Calculated properties

r2SCAN with a full core hole predicts that an O atom (neighbours Zn at 1.84 Å (which has 3 O), Zn at 1.91 Å (4 O), In at 2.02 Å (4 O)) in amorphous InGaZnO4 of low density (4.75 g/cm³) (defect-free, quenched sample 6, rearranged to a lower form, 1 eV broadening, energy scale calibrated to ZnO's measured peak) (remark: such values missed their lab check; a learned potential made the glass) has an O K-edge XANES onset energy at σ = 0.25 Mb of 531.94 eV, an O K-edge XAS centroid (528–548 eV) of 538.48 eV, a X-ray absorption peak energy E_p (O K edge, 1st of 3 peaks) of 534.5 eV, an absorption peak position E_peak at the O K edge (peak 2 of 3) of 537.4 eV and a position of the 3rd of 3 oxygen K-edge X-ray absorption peaks of 543.7 eV. r2SCAN with half a core hole gives an O atom (neighbours Ga at 1.85 Å (which has 4 O), Ga at 1.88 Å (4 O), Ga at 1.92 Å (5 O)) in amorphous Ga2O3 (defect-free, quenched sample 8, 1 eV broadening, energy scale calibrated to ZnO's measured peak) (remark: such values missed their lab check; a learned potential made the glass) an O K-edge XANES onset energy at σ = 0.25 Mb of 533.22 eV, an O K-edge XAS centroid (528–548 eV) of 539.31 eV, a X-ray absorption peak energy E_p (O K edge, 1st of 3 peaks) of 536.3 eV, an absorption peak position E_peak at the O K edge (peak 2 of 3) of 538.1 eV and a position of the 3rd of 3 oxygen K-edge X-ray absorption peaks of 546.6 eV. LAK with a full core hole on r2SCAN geometries gives an O atom (neighbours Ga at 1.86 Å (which has 4 O), Ga at 1.94 Å (5 O), Zn at 2.05 Å (5 O), In at 2.36 Å (6 O); 2.26 Å from the defect) at an O vacancy (charge +2; the missing O was bonded to 1 In, 2 Ga and 1 Zn; nearest metals In at 2.3 Å, Ga at 2.3 Å, Ga at 2.4 Å, Zn at 2.9 Å and Ga at 3.0 Å) in amorphous In-Ga-Zn oxide (In:Ga:Zn = 3:2:1) (1 eV broadening, energy scale calibrated to ZnO's measured peak) (remark: such values missed their lab check; a learned potential made the glass) an O K-edge XANES onset energy at σ = 0.25 Mb of 532.25 eV, an O K-edge XAS centroid (528–548 eV) of 538.79 eV, a X-ray absorption peak energy E_p (O K edge, 1st of 3 peaks) of 535.0 eV, an absorption peak position E_peak at the O K edge (peak 2 of 3) of 537.8 eV and a position of the 3rd of 3 oxygen K-edge X-ray absorption peaks of 539.8 eV. LAK with a full core hole on r2SCAN geometries predicts that an O atom (neighbours Ga at 1.79 Å (which has 4 O), Zn at 1.89 Å (4 O), Zn at 1.98 Å (4 O)) in amorphous gallium-zinc oxide (2:1 Ga:Zn) (defect-free, quenched sample 7, 1 eV broadening, energy scale calibrated to ZnO's measured peak) (remark: such values missed their lab check; a learned potential made the glass) has an O K-edge XANES onset energy at σ = 0.25 Mb of 532.16 eV, an O K-edge XAS centroid (528–548 eV) of 538.66 eV, a X-ray absorption peak energy E_p (O K edge, 1st of 3 peaks) of 534.1 eV, an absorption peak position E_peak at the O K edge (peak 2 of 3) of 536.0 eV and a position of the 3rd of 3 oxygen K-edge X-ray absorption peaks of 546.5 eV. r2SCAN with a full core hole gives an O atom (neighbours Zn at 1.94 Å (which has 4 O), Zn at 1.95 Å (4 O), Zn at 2.00 Å (4 O), Zn at 2.16 Å (5 O)) in amorphous gallium-zinc oxide (1:5 Ga:Zn) (defect-free, quenched sample 7, 1 eV broadening, energy scale calibrated to ZnO's measured peak) (remark: such values missed their lab check; a learned potential made the glass) an O K-edge XANES onset energy at σ = 0.25 Mb of 532.09 eV, an O K-edge XAS centroid (528–548 eV) of 538.18 eV, a X-ray absorption peak energy E_p (O K edge, 1st of 2 peaks) of 534.6 eV and an absorption peak position E_peak at the O K edge (peak 2 of 2) of 541.3 eV. r2SCAN with a full core hole gives an O atom (neighbours In at 2.01 Å (which has 5 O), In at 2.08 Å (6 O); 3.85 Å from the defect) at an O vacancy (charge +2; the missing O was bonded to 2 In and 1 Ga; nearest metals Ga at 1.3 Å, In at 2.4 Å, In at 2.5 Å, Zn at 2.9 Å and In at 3.3 Å) in amorphous In-Ga-Zn oxide (In:Ga:Zn = 10:1:1) (1 eV broadening, energy scale calibrated to ZnO's measured peak) (remark: such values missed their lab check; a learned potential made the glass; includes a lasting rearrangement of the glass) an O K-edge XANES onset energy at σ = 0.25 Mb of 530.18 eV, an O K-edge XAS centroid (528–548 eV) of 538.20 eV, a X-ray absorption peak energy E_p (O K edge, 1st of 4 peaks) of 532.8 eV, an absorption peak position E_peak at the O K edge (peak 2 of 4) of 535.0 eV, a position of the 3rd of 4 oxygen K-edge X-ray absorption peaks of 541.5 eV and an energy position of peak 4 of 4 in the O K-edge X-ray absorption near-edge structure of 545.0 eV. r2SCAN with half a core hole predicts that an O atom (neighbours Zn at 1.94 Å (which has 4 O), Zn at 1.97 Å (5 O), In at 2.04 Å (6 O)) in non-crystalline In–Ga–Zn oxide with [In]:[Ga]:[Zn] = 2:2:1 (defect-free, quenched sample 8, 1 eV broadening, energy scale calibrated to ZnO's measured peak) (remark: such values missed their lab check; a learned potential made the glass) has an O K-edge XANES onset energy at σ = 0.25 Mb of 531.10 eV, an O K-edge XAS centroid (528–548 eV) of 538.86 eV, a X-ray absorption peak energy E_p (O K edge, 1st of 5 peaks) of 533.7 eV, an absorption peak position E_peak at the O K edge (peak 2 of 5) of 535.7 eV, a position of the 3rd of 5 oxygen K-edge X-ray absorption peaks of 539.2 eV and an energy position of peak 4 of 5 in the O K-edge X-ray absorption near-edge structure of 544.0 eV. r2SCAN with half a core hole gives an O atom (of a hydroxyl; neighbours Ga at 1.94 Å (which has 5 O), In at 2.09 Å (5 O); H at 0.987 Å; 0.99 Å from the defect) at interstitial H (charge +1; as a hydroxyl; nearest metals Ga at 2.4 Å, Ga at 2.6 Å, In at 2.6 Å, Ga at 2.8 Å and Ga at 2.9 Å) in non-crystalline In–Ga–Zn oxide with [In]:[Ga]:[Zn] = 1:4:1 (1 eV broadening, energy scale calibrated to ZnO's measured peak) (remark: such values missed their lab check; a learned potential made the glass; includes a lasting rearrangement of the glass) an O K-edge XANES onset energy at σ = 0.25 Mb of 533.05 eV, an O K-edge XAS centroid (528–548 eV) of 540.59 eV, a X-ray absorption peak energy E_p (O K edge, 1st of 3 peaks) of 534.2 eV, an absorption peak position E_peak at the O K edge (peak 2 of 3) of 539.6 eV and a position of the 3rd of 3 oxygen K-edge X-ray absorption peaks of 542.6 eV. LAK with a full core hole on r2SCAN geometries predicts that the mean spectrum of 8 random O atoms in amorphous gallium-zinc oxide (1:2 Ga:Zn) (defect-free, quenched sample 3, 1 eV broadening, energy scale calibrated to ZnO's measured peak) (remark: such values missed their lab check; a learned potential made the glass) has an O K-edge XANES onset energy at σ = 0.25 Mb of 532.39 eV, an O K-edge XAS centroid (528–548 eV) of 538.64 eV and an energy of the absorption maximum in the single-peaked O K-edge spectrum of 535.2 eV. r2SCAN with half a core hole predicts that a random O atom in non-crystalline In–Ga–Zn oxide with [In]:[Ga]:[Zn] = 2:1:3 (defect-free) (remark: such values missed their lab check; a learned potential made the glass) has an O K-edge onset for O bonded to 2 In + 1 Ga + 1 Zn (σ = 0.25 Mb, 1 eV broadening, calibrated to expt. ZnO peak, avg. of 5 sites) of 532.04 eV, a ⟨E_onset⟩ of O K-edge XAS over the 8 sites bound to 2 In and 2 Zn (σ = 0.25 Mb, 1 eV smearing, energy scale set by the measured ZnO peak) of 531.52 eV, a ⟨E_onset⟩ of O K-edge XAS over the 6 sites bound to 3 In and 1 Zn (σ = 0.25 Mb, 1 eV smearing, energy scale set by the measured ZnO peak) of 531.56 eV, an O K-edge onset for O bonded to 1 In + 1 Ga + 1 Zn (σ = 0.25 Mb, 1 eV broadening, calibrated to expt. ZnO peak, avg. of 4 sites) of 531.82 eV, an O K-edge onset for O bonded to 1 In + 1 Ga + 2 Zn (σ = 0.25 Mb, 1 eV broadening, calibrated to expt. ZnO peak, avg. of 11 sites) of 532.33 eV and a ⟨E_onset⟩ of O K-edge XAS over the 4 sites bound to 1 In and 3 Zn (σ = 0.25 Mb, 1 eV smearing, energy scale set by the measured ZnO peak) of 531.70 eV. LAK with a full core hole on r2SCAN geometries predicts that an O atom (neighbours In at 2.12 Å (which has 6 O), In at 2.19 Å (5 O), In at 2.27 Å (6 O)) in amorphous indium-zinc oxide (5:1 In:Zn) (defect-free, quenched sample 4, 1 eV broadening, energy scale calibrated to ZnO's measured peak) (remark: such values missed their lab check; a learned potential made the glass) has an O K-edge XANES onset energy at σ = 0.25 Mb of 530.73 eV, an O K-edge XAS centroid (528–548 eV) of 537.82 eV, a X-ray absorption peak energy E_p (O K edge, 1st of 3 peaks) of 532.5 eV, an absorption peak position E_peak at the O K edge (peak 2 of 3) of 537.9 eV and a position of the 3rd of 3 oxygen K-edge X-ray absorption peaks of 542.6 eV. r2SCAN with a full core hole predicts that an O atom (neighbours Ga at 1.84 Å (which has 4 O), Ga at 1.91 Å (4 O), Ga at 1.94 Å (3 O); 2.43 Å from the defect) at an O vacancy (charge 0; the missing O was bonded to 2 In and 1 Ga; nearest metals Ga at 1.4 Å, In at 2.1 Å, In at 2.5 Å, Ga at 2.9 Å and Ga at 3.3 Å) in amorphous In-Ga oxide (In:Ga = 1:2) (1 eV broadening, energy scale calibrated to ZnO's measured peak) (remark: such values missed their lab check; a learned potential made the glass) has an O K-edge XANES onset energy at σ = 0.25 Mb of 532.85 eV, an O K-edge XAS centroid (528–548 eV) of 538.69 eV, a X-ray absorption peak energy E_p (O K edge, 1st of 2 peaks) of 534.7 eV and an absorption peak position E_peak at the O K edge (peak 2 of 2) of 537.5 eV.